| crystal | space group | case | method | remark | result |
|---|---|---|---|---|---|
| hydroxylated (010)-oriented β-Ga₂O₃ surface with 5.8 × 10¹⁴ terminal and 5.8 × 10¹⁴ bridging OH per cm² | - | band of the bend of OH bonded to two Ga (the 2nd highest in wavenumber of 6 such; 4 modes per cell), A_cell = 1.4 nm² | rev-vdW-DF2 | such values missed their lab check in r2SCAN+rVV10 | harmonic wavenumber (intensity-weighted mean) 1175 cm-1 |
| amorphous SiO2 with 4.1 OH per nm² | - | reaction Ru(tmm)(CO)3 → Ru(tmm)(CO)2* + CO (Ru(tmm)(CO)3 = tricarbonyl(trimethylenemethane)ruthenium) at a full inhibitor layer of methanesulfonic acid (bound by MeSO3H + OH* → CH3SO3* + H2O; 3.4 per nm²), less one molecule per cell,, 1.45 nm² cell, gas at 10 Pa | transition-state theory on r2SCAN+rVV10 | not checked against measurements; a product has no bond to the surface, and might desorb; one patch of a glass that a learned potential made; the slab has a lower form; with estimated vibrations | log10 of the net rate per site in s⁻¹, ignoring competing reactions (150 °C) -16.4; log10 of the net rate per site in s⁻¹, ignoring competing reactions (250 °C) -13.6; log10 of the net rate per site in s⁻¹, ignoring competing reactions (350 °C) -11.7 |
| the gas-phase reaction Al(N(CH3)2)2(acac) → Al(N(CH3)2)(CH3N)(acac) + CH3 | - | acac: acetylacetonate | a collision-limit estimate on CCSD(T)//PBE0-D3(BJ) with Lindemann falloff | not checked against measurements | log10 of an upper bound on the rate constant in s⁻¹ (300 °C, in 100 Pa of N2) -13.1 |
| initially clean (010) facet of α-phase MoO₃ with HF adsorbed to a surface density of 5.4 × 10¹⁴ molecules/cm² | - | A = 1.29 nm² per surface cell | r2SCAN+rVV10 | a rebuilt layer, which a real surface needn't reach; the slab may be too thin | highest occupied level of the slab's upper half (relative to vacuum) -8.30 eV; lowest unoccupied level of the slab's upper half (relative to vacuum) -5.98 eV |
| Σ29 (423)[11-2] symmetric tilt grain boundary in rock-salt TiN | - | - | PBEsol + Landauer transport | the same calculation in r2SCAN missed its lab check on pure metals' clean boundaries | specific resistance 1.12 fΩ m²; mean electron reflection probability 59.2 %; Landauer conductance per area 0.5296 ×10¹⁵ S/m² |
| antipolar orthorhombic (Pbca) Hf0.5Zr0.5O2 with Sr on 3.12% of the cation sites and compensating vacancies on 1.56% of the O sites | - | stress-free, one quasi-random Zr16Hf15SrO63 cell | r2SCAN+rVV10 | not checked against measurements | theoretical band gap (counting any defect levels) 4.47 eV |
| tetragonal HfO₂ (P42/nmc) with cation sites 6.25% occupied by Sn and O sites 1.56% vacant, uncompensated | - | zero external stress, random alloy modelled by one Hf₃₀Sn₂O₆₃ SQS | r2SCAN+rVV10 | the tetragonal cell is distorted, and is tetragonal only on average | mean Bader charge of Sn 2.02 e; mean Bader charge of Hf 2.73 e; mean Bader charge of O -1.36 e |
| reaction Ni(CH2CHCH)(Cp)* → Ni(Cp)* + CH2CHCH* on Ni(111) | - | - | RPBE//rev-vdW-DF2 | - | activation barrier from the adsorbed reactant 0.19 eV |
| reaction Ti(N(CH3)2)4* → Ti(CH3NCH2)(N(CH3)2)3* + H* on Al-terminated γ-TiAl(110) | - | - | RPBE//rev-vdW-DF2 | this method puts whole depositions too far uphill | reaction energy (each species adsorbed separately) 0.42 eV |
| gas-phase ion-pair formation e⁻ + HfF4(py) → HfF4⁻ + pyridine⁺ + e⁻ | - | py: pyridine | r2SCAN-D4//ωB97X-D3(BJ) | not checked against measurements | thermochemical threshold energy at 0 K 9.50 eV |
| NH₂/NH-terminated β-Si₃N₄(0001) (6.0 NH₂ nm⁻², 6.0 NH nm⁻²) | - | reaction N-SiH(NMe2)2* + N2H4 → N-SiH(NMe2)(NHNH2)* + HNMe2 (co-reactant's ligand exchange; following N-H* + SiH(NMe2)3 → N-SiH(NMe2)2* + HNMe2; the grafted Si is bonded to one NH of the surface), lateral cell area of 1.50 nm² | transition-state theory on ωB97M-V//r2SCAN+rVV10 | r2SCAN+rVV10 missed its lab check on barriers; a higher saddle may lie on the way | log10 of the rate of crossing the barrier in s⁻¹ (from the gas at 1 Torr, per free site, 100 °C) -15.5; log10 of the rate of crossing the barrier in s⁻¹ (from the gas at 1 Torr, per free site, 200 °C) -11.9; log10 of the rate of crossing the barrier in s⁻¹ (from the gas at 1 Torr, per free site, 300 °C) -9.6; log10 of the rate of crossing the barrier in s⁻¹ (from the gas at 1 Torr, per free site, 400 °C) -8.0; log10 of the rate constant of crossing the barrier in s⁻¹ (from the adsorbed state, 100 °C) -10.5; log10 of the rate constant of crossing the barrier in s⁻¹ (from the adsorbed state, 200 °C) -5.8 |
| substitutional Al on the Hf site in amorphous Hf₄₁Si₁₁N₄₈ | - | avg. over sites | PBEsol on r2SCAN geometries | not checked against measurements; a learned potential made the glass; some hops differ from the host atom's; sites were chosen for an easy hop of the host's atom | binding energy to a neighbouring Hf vacancy (positive if they attract) -0.19 eV |
| a shorted capacitor of tetragonal (P4mm) BaTiO3 (001) between SrO-ended SrRuO3(001) electrodes | - | 17 cation planes thick, ending in TiO2, cubic perovskite SrRuO3 strained to fit the film, abrupt single-domain model | r2SCAN+rVV10 | the same calculation in HSE06 missed its lab check | electron barrier (interface that the polarization points away from) 1.10 eV; electron barrier (interface that the polarization points toward) 0.39 eV; hole barrier (interface that the polarization points away from) 1.11 eV; hole barrier (interface that the polarization points toward) 1.82 eV |
| a-GaZnO (Ga:Zn = 5:1) | - | O atom (bonded to 3 Ga and 1 Zn; 3.19 Å from the defect) at interstitial H (charge +1; as a hydroxyl; nearest metals Ga at 2.4 Å, Zn at 2.4 Å, Ga at 2.6 Å, Ga at 3.1 Å and Ga at 3.2 Å) | r2SCAN | such values missed their lab check; a learned potential made the glass | quadrupole coupling C_Q of ¹⁷O 3.73 MHz; field-gradient asymmetry η 0.20 |
| wurtzite BeO | - | silicon at an interstitial site (Siᵢ), under the most favourable growth conditions for the dopant, Δμ_Si = 0 eV relative to the elemental phase | r2SCAN with HSE06 band edges | a lower state may be missing; not converged with the cell's size; an unsure finite-size correction; not checked against measurements | formation energy with Fermi level at valence band top (charge -3) 34.79 eV; formation energy with Fermi level at valence band top (charge -4) 42.24 eV |
| amorphous In-Ga-Zn oxide (In:Ga:Zn = 3:1:1) | - | O atom (neighbours Zn at 2.02 Å (which has 4 O), In at 2.06 Å (4 O), In at 2.22 Å (6 O), Zn at 2.22 Å (5 O); 2.63 Å from the defect) at an O vacancy holding two H (charge 0; as two H on metals; the missing O was bonded to 1 In and 3 Zn; nearest metals Zn at 1.9 Å, Zn at 2.1 Å, In at 2.1 Å, Zn at 2.8 Å and Zn at 3.3 Å) | LAK on r2SCAN geometries | such values missed their lab check; a learned potential made the glass | quadrupole coupling C_Q of ¹⁷O 4.91 MHz; field-gradient asymmetry η 0.30 |
| otherwise hydrogen-terminated 4H-SiC(11-20) surface | - | band of the antisymmetric deformation of SiH3 bonded to C (the higher in wavenumber of 2 such; one mode per cell) at the reacting site after the step SiH4(g) → SiH3* + H* (at two bonded surface atoms (bare Si and bare C)), A_cell = 1.1 nm² | rev-vdW-DF2 | the product may have lower forms | harmonic wavenumber 960 cm-1 |
| Br atom adsorbed on the clean Ir(111) surface | - | coverage of 0.98 × 10¹⁴ cm⁻² | r2SCAN+rVV10 | - | net Bader charge on the adsorbate -0.21 e; work function change on adsorption -0.33 eV; magnitude of the adsorbate's Hirshfeld spin moment 0.00 μB |
| gaseous CHFCHCF2 | - | - | ωB97M-V//ωB97X-D3(BJ) | not checked against measurements | adiabatic ionization energy 7.51 eV |
| Re₃N | P-6m2, #187 | r2SCAN-relaxed structure | r2SCAN with spin–orbit coupling + Boltzmann transport with a constant relaxation time | the same calculation in r2SCAN missed its lab check on Hall coefficients for a constant mean free path | ordinary weak-field Hall coefficient at 295 K (negative if electron-like) (field along a) 0.134 ×10⁻¹⁰ m³/C; ordinary weak-field Hall coefficient at 295 K (negative if electron-like) (field along c) -1.80 ×10⁻¹⁰ m³/C; ordinary weak-field Hall coefficient at 295 K (negative if electron-like) (averaged over directions) -0.512 ×10⁻¹⁰ m³/C |
| gaseous Fe(PF3) | - | name: (trifluorophosphine)iron | r2SCAN-D4//ωB97X-D3(BJ) | the triplet is spin-contaminated, so the true gap may differ much; a ground state's spin is unsure | electronic energy of the triplet relative to the quintet 0.31 eV |
| amorphous indium gallium zinc oxide with an atomic ratio of In:Ga:Zn = 3:1:2 | - | Ga atom (bonded to 4 O at 1.80 to 1.88 Å), non-defective cell, melt-quench realization 3 | r2SCAN | such values missed their lab check; a learned potential made the glass | quadrupole coupling C_Q of ⁷¹Ga 10.6 MHz; field-gradient asymmetry η 0.86 |
| reaction Rh(EtCp)* + H* → Rh* + EtCpH* on Rh(111) | - | EtCpH: 1-ethylcyclopentadiene | harmonic transition-state theory on r2SCAN+rVV10//rev-vdW-DF2 | the same calculation in rev-vdW-DF2 missed its lab check on barriers; the saddle is only one stage's, and another may be higher; DFT didn't follow the whole path; the slab's lower magnetic state isn't used | log10 of the forward rate constant in s⁻¹ (200 °C, per site at unit coverages) -1.4; log10 of the forward rate constant in s⁻¹ (300 °C, per site at unit coverages) 1.1; log10 of the forward rate constant in s⁻¹ (400 °C, per site at unit coverages) 2.9; log10 of the backward rate constant in s⁻¹ (300 °C, per site at unit coverages) 9.7 |
| In-substituted GaN(0001) (one In at the closest equivalent top-layer position with no bond to the reaction site, surface otherwise H-covered) | - | reaction NH2* + H* → NH3(g) (recombinative desorption) at two neighbouring top atoms (Ga-NH2 and Ga-H), θ_H = 0.75 ML, cell area 1.05 nm² | transition-state theory on HSE06-D3(BJ)//r2SCAN+rVV10 | r2SCAN+rVV10 missed its lab check on barriers; the products lie above the transition state | log10 of the rate constant of crossing the barrier in s⁻¹ (700 °C) 5.4; log10 of the rate constant of crossing the barrier in s⁻¹ (900 °C) 6.6; log10 of the rate constant of crossing the barrier in s⁻¹ (1100 °C) 7.5 |